When V4GaC3 (P63/mmc) is calculated with SevenNet-l3i5 (machine-learned potential), the bulk elastic modulus is 233 GPa.